Computed values

crystal, space group, functional, remark, excess enthalpy over a mechanical mixture of P4/mmm CrRh and P4/mmm CrIr [meV/atom]
Cr4Ir3Rh, I4/mmm, RPA@r2SCAN, doubtful: the cell and its end members may not have kept one structure, -1.932
tetragonal intermetallic Cr₂IrRh, No. 123, RPA@r2SCAN, doubtful: the cell and its end members may not have kept one structure, 11.59